{"formula": "O_i near the a-HfO2/a-InGaZn4O7 interface", "case": "1.9 Å into the amorphous HfO2 from interface 1, bonded to 2 Hf + 1 O at charge +2, bonded to 4 Hf at charge -2, Fermi level at the VBM of amorphous InGaZn4O7, against O2 molecules", "xc": "HSE06", "remark": "one site in one model; not converged with the cell's size; not checked against measurements", "defect formation energy in charge state +2 [eV]": -1.17}
{"formula": "CH2CH on Ru(10-11)", "xc": "optB88-vdW//rev-vdW-DF2", "remark": "the same calculation in rev-vdW-DF2 missed its lab check", "ΔE_form (ref. CH4(g) and H2(g)) [eV]": 1.20}
{"formula": "F on O's site in amorphous In-Ga oxide (In:Ga = 1:1)", "case": "at an O site originally bonded to Ga at 2.02 Å, In at 2.09 Å, In at 2.17 Å, In at 2.33 Å, Fermi level at the conduction band minimum, against ½F2 and ½O2", "xc": "r²SCAN", "remark": "a learned potential made the glass; not checked against measurements; one site in one model", "formation energy in charge state +1 [eV]": -0.64}
{"formula": "F on O's site in amorphous In-Ga-Zn oxide (In:Ga:Zn = 1:2:1)", "case": "at an O site originally bonded to Ga at 1.95 Å, Ga at 1.98 Å, Zn at 2.03 Å, In at 2.16 Å, Fermi level at the conduction band minimum, against ½F2 and ½O2", "xc": "r²SCAN", "remark": "a learned potential made the glass; not checked against measurements; one site in one model; includes a lasting rearrangement of the glass", "formation energy in charge state +1 [eV]": -1.07}
{"formula": "O_i near the a-HfO2/a-In3GaZn2O8 interface", "case": "5.9 Å into the amorphous HfO2 from interface 1, bonded to 2 Hf + 1 O at charge +2, bonded to 3 Hf at charge -2, Fermi level at the VBM of amorphous In3GaZn2O8, against O2 molecules", "xc": "r²SCAN", "remark": "one site in one model; includes a wider rearrangement of the stack; the defect moves or rebonds away from this site; not converged with the cell's size; not checked against measurements", "defect formation energy in charge state +2 [eV]": 1.70, "defect formation energy in charge state -2 [eV]": 1.46}
{"formula": "Mo((CH3)3CN)2(CH3)Cl adsorbed on Mo(110)", "xc": "RPBE//rev-vdW-DF2", "remark": "the same calculation in rev-vdW-DF2 missed its lab check; a ligand is bound by another atom than usual", "ΔE_form, energy zero set by solid Mo and CH4, NH3, HCl and H2 gases [eV]": 7.08}
{"formula": "an O vacancy near the interface of SiO2 on 4H-SiC(11-20)", "case": "3.0 Å into the amorphous SiO2 from interface 2, at a site bonded to 2 Si, Fermi level at the VBM of 4H-SiC, against O2 molecules", "xc": "r²SCAN", "remark": "one site in one model; not checked against measurements", "defect formation energy in charge state +2 [eV]": 6.48, "defect formation energy in charge state +1 [eV]": 6.62, "defect formation energy in charge state 0 [eV]": 5.84}
{"formula": "fluorine interstitial (F_i) in a-In-Ga-Zn-O with In:Ga:Zn = 4:1:1", "case": "mean over sites, Fermi level at the conduction band minimum, against ½F2", "xc": "HSE06", "remark": "a learned potential made the glass; not checked against measurements", "formation energy in charge state -1 [eV]": -2.93}
{"formula": "atomic H adsorbed on Si-terminated tetragonal MoSi2(112) precovered with 4.8 Si per nm²", "case": "1.24 nm² cell", "xc": "r2SCAN+rVV10//rev-vdW-DF2", "remark": "the same calculation in rev-vdW-DF2 missed its lab check on clean surfaces", "formation energy E_f with respect to gaseous H2 [eV]": -0.60, "weakening of adsorption relative to the clean surface (positive if weaker) [eV]": 0.03}
{"formula": "Ru(acac)(CO) adsorbed on Al-terminated RuAl(100)", "case": "acac: acetylacetonate", "xc": "optB88-vdW//rev-vdW-DF2", "remark": "the same calculation in rev-vdW-DF2 missed its lab check", "formation energy referenced to solid Ru and gas-phase CH4, H2O and H2 [eV]": 3.94}
{"formula": "ZrC", "sg": "Fm-3m, #225", "case": "neutral vacant carbon site", "xc": "optB86b-vdW on r2SCAN geometries", "remark": "not checked against measurements", "formation energy with μC = μC(diamond) [eV]": 1.19}
{"formula": "NH adsorbed on Si-terminated ZrSi2(021) (axes c < a < b)", "xc": "rev-vdW-DF2", "remark": "this method missed its lab check", "ΔE_form (ref. NH3(g) and H2(g)) [eV]": -1.02}
{"formula": "chlorine incorporated in place of oxygen in a low-density amorphous InGaZnO4 network (mass density 4.75 g/cm³)", "case": "at an O site originally bonded to Ga at 1.83 Å, Zn at 2.00 Å, In at 2.06 Å, Fermi level at the conduction band minimum, against ½Cl2 and ½O2", "xc": "DD-PBE0", "remark": "a learned potential made the glass; not checked against measurements; one site in one model; the ion has left its site, so it's more like an interstitial near a neutral vacancy", "formation energy in charge state -1 [eV]": 1.72}
{"formula": "O-site N dopant in amorphous InGaZnO (In/Ga/Zn = 4/2/3)", "case": "at an O site originally bonded to Zn at 1.90 Å, In at 2.05 Å, In at 2.19 Å, Fermi level at the conduction band minimum, against ½N2 and ½O2", "xc": "r²SCAN", "remark": "a learned potential made the glass; not checked against measurements, and a related check on crystals missed; one site in one model; may include the glass's own relaxation", "formation energy in charge state +1 [eV]": 4.79, "formation energy in charge state -1 [eV]": 4.14}
{"formula": "atomic H adsorbed on Ir(111) precovered with 2.5 (MeCp) per nm²", "case": "1.61 nm² cell", "xc": "rev-vdW-DF2", "remark": "this method missed its lab check on clean surfaces", "formation energy E_f with respect to gaseous H2 [eV]": -0.44}
{"formula": "N-vacancy defect near the interface between Si3N4 and Si(001)", "case": "3.2 Å into the amorphous Si3N4 from interface 1, at a site bonded to 3 Si, Fermi level at the VBM of Si, against N2 molecules", "xc": "r²SCAN", "remark": "one site in one model; the defect moves or rebonds away from this site; not checked against measurements", "defect formation energy in charge state -1 [eV]": 3.42}
{"formula": "SiI3 adsorbate on the Co/Si-terminated CoSi2(110) facet", "xc": "optB88-vdW//rev-vdW-DF2", "remark": "the same calculation in rev-vdW-DF2 missed its lab check; some starts fell apart, so it may be short-lived", "reaction energy to form it from the gases HI, SiH4 and H2 [eV]": -3.94}
{"formula": "CH3C(CH)OH adsorbate on the Ni/Si-terminated NiSi(111) facet", "xc": "r2SCAN+rVV10//rev-vdW-DF2", "remark": "the same calculation in rev-vdW-DF2 missed its lab check", "reaction energy to form it from the gases CH4, H2O and H2 [eV]": 2.33}
{"formula": "fluorine interstitial (F_i) in a-In-Ga-Zn-O with In:Ga:Zn = 5:1:3", "case": "at a site where it rests at charge -1 as a fluoride ion, with F bonded to In at 2.17 Å, Zn at 2.20 Å, Zn at 2.23 Å, Fermi level at the conduction band minimum, against ½F2", "xc": "HISS", "remark": "a learned potential made the glass; not checked against measurements; one site in one model", "formation energy in charge state -1 [eV]": -3.35}
{"formula": "CH3N(C)CH2CH2N adsorbate on the Al/Ni-terminated NiAl(110) facet", "xc": "RPBE//rev-vdW-DF2", "remark": "the same calculation in rev-vdW-DF2 missed its lab check", "reaction energy to form it from the gases CH4, NH3 and H2 [eV]": 6.61}
{"formula": "Al(C2H5)(acac) adsorbed on Al/Sc-terminated Al3Sc(111)", "case": "acac: acetylacetonate", "xc": "optB88-vdW//rev-vdW-DF2", "remark": "the same calculation in rev-vdW-DF2 missed its lab check", "formation energy referenced to solid Al and gas-phase CH4, H2O and H2 [eV]": 3.17}
{"formula": "F on O's site in amorphous Ga2O3", "case": "at an O site originally bonded to Ga at 1.86 Å, Ga at 1.89 Å, Ga at 1.96 Å, Fermi level at the conduction band minimum, against ½F2 and ½O2", "xc": "HSE06 (relaxed in HSE06)", "remark": "a learned potential made the glass; not checked against measurements; one site in one model", "formation energy in charge state +1 [eV]": 0.40}
{"formula": "C2 on W(110)", "xc": "rev-vdW-DF2", "remark": "this method missed its lab check", "ΔE_form (ref. CH4(g) and H2(g)) [eV]": 1.28}
{"formula": "Ta(NH2)(HF)F4 adsorbed on N-terminated ε-TaN(10-11)", "xc": "optB88-vdW//rev-vdW-DF2", "remark": "the same calculation in rev-vdW-DF2 missed its lab check; some starts fell apart, so it may be short-lived", "formation energy referenced to solid Ta and gas-phase HF, NH3 and H2 [eV]": -9.30}
{"formula": "H_i near the a-HfO2/a-InGaZnO4 interface", "case": "5.8 Å into the amorphous InGaZnO4 from interface 2, bonded to 1 O at charge +1, bonded to 1 O at charge -1, Fermi level at the VBM of amorphous InGaZnO4, against H2 molecules", "xc": "HSE06", "remark": "one site in one model; the H stays a proton, with its electrons on the stack's own atoms; not checked against measurements", "defect formation energy in charge state -1 [eV]": 3.35}
{"formula": "SiH3SiH2 on Si-precovered (8.8 nm⁻²), Si-terminated C54-TiSi2(111)", "case": "1.36 nm² cell", "xc": "r2SCAN+rVV10//rev-vdW-DF2", "remark": "the same calculation in rev-vdW-DF2 missed its lab check on clean surfaces", "ΔE_form (ref. SiH4(g) and H2(g)) [eV]": -0.71, "weakening of adsorption relative to the clean surface (positive if weaker) [eV]": -0.18}
{"formula": "substitutional F on the O site in amorphous In-Zn-O (In:Zn = 1:5)", "case": "at an O site originally bonded to Zn at 1.94 Å, In at 2.09 Å, In at 2.25 Å, Fermi level at the conduction band minimum, against ½F2 and ½O2", "xc": "HISS", "remark": "a learned potential made the glass; not checked against measurements; one site in one model; may include the glass's own relaxation; includes a lasting rearrangement of the glass", "formation energy in charge state -1 [eV]": 0.77}
{"formula": "adsorbed Mo(NH)F6 on β-phase Mo2N(001) with a mixed Mo–N termination", "xc": "rev-vdW-DF2", "remark": "this method missed its lab check; some starts fell apart, so it may be short-lived", "formation energy referenced to solid Mo and gas-phase HF, NH3 and H2 [eV]": -5.05}
{"formula": "CHCHCH on Si-terminated RhSi(011) in the MnP structure, indexed with b < a < c", "xc": "rev-vdW-DF2", "remark": "this method missed its lab check", "ΔE_form (ref. CH4(g) and H2(g)) [eV]": 3.08}
{"formula": "substitutional N on the O site in amorphous In-Ga-O (In:Ga = 1:5)", "case": "at an O site originally bonded to Ga at 1.82 Å, Ga at 1.85 Å, In at 2.13 Å, Fermi level at the conduction band minimum, against ½N2 and ½O2", "xc": "HSE06 (relaxed in HSE06)", "remark": "a learned potential made the glass; not checked against measurements, and a related check on crystals missed; one site in one model", "formation energy in charge state +1 [eV]": 6.26, "formation energy in charge state 0 [eV]": 4.68, "formation energy in charge state -1 [eV]": 3.58}
{"formula": "interstitial H near the interface of amorphous HfO2 on amorphous In2O3", "case": "5.4 Å into the amorphous HfO2 from interface 2, bonded to 1 O at charge +1, bonded to 2 Hf at charge -1, Fermi level at the VBM of amorphous In2O3, against H2 molecules", "xc": "HISS", "remark": "one site in one model; not checked against measurements", "defect formation energy in charge state +1 [eV]": -3.80, "defect formation energy in charge state 0 [eV]": 2.55, "defect formation energy in charge state -1 [eV]": 4.16}
{"formula": "Hf(N(CH3)2)2Cp adsorbed on Si-terminated HfSi(210) (axes b < c < a)", "xc": "optB88-vdW//rev-vdW-DF2", "remark": "the same calculation in rev-vdW-DF2 missed its lab check", "formation energy referenced to solid Hf and gas-phase CH4, NH3 and H2 [eV]": 4.68}